First-principles data

With HSE06 hybrid DFT, we obtain for Pb vacancy in Pb2Ti3O8 (C2/m) a transition level above valence band (+3/+2) of 0.04 eV, a transition level below conduction band (+3/+2) of 2.78 eV, a transition level above valence band (+2/-2) of 0.30 eV and a transition level below conduction band (+2/-2) of 2.52 eV.
Calculations on a native Bi interstitial in Bi1 I5 Sr4 (C2/m, monoclinic) with HSE06 hybrid DFT yield a transition level above valence band (+2/+1) of 0.48 eV, a transition level below conduction band (+2/+1) of 1.51 eV, a transition level above valence band (+1/-1) of 0.69 eV, a transition level below conduction band (+1/-1) of 1.29 eV, a transition level above valence band (-1/-3) of 1.84 eV and a transition level below conduction band (-1/-3) of 0.15 eV.
With r2SCAN with HSE06 band edges, we obtain for Ge-site Sb in Bi2 Ge3 O9 (P63/m, hexagonal) a transition level above valence band (+1/-1) of 2.42 eV and a transition level below conduction band (+1/-1) of 2.11 eV.
Calculations on Sr-site Li in O3 Sr1 Zn2 (Immm, orthorhombic) with HSE06 hybrid DFT (remark: further charges may be stable) yield a transition level above valence band (0/-1) of 0.04 eV and a transition level below conduction band (0/-1) of 2.95 eV.